Calculated properties

According to r2SCAN, a Ga atom (with a share of the trapped electrons; neighbours O at 1.87, 1.91 and 1.97 Å; nearest metal Ga at 2.54 Å; 3.46 Å from the defect) at interstitial H (charge -1; as a hydroxyl; nearest metals Ga at 2.4 Å, In at 2.7 Å, In at 2.8 Å, Ga at 3.1 Å and Zn at 3.4 Å) in amorphous In-Ga-Zn oxide (In:Ga:Zn = 1:3:2) (remark: not checked against measurements; a learned potential made the glass; metals trap two of the electrons, and in HSE06 such forms are almost never as stable as charge +1; without the cell's charged background, about 0.2 eV higher per unit of positive charge; with the core hole its sign may differ) has an initial-state Ga 1s binding-energy shift (relative to its element's mean in the defect-free film) of 0.26 eV and an initial-state Ga 1s binding-energy shift (relative to the same atom without the defect) of 0.19 eV.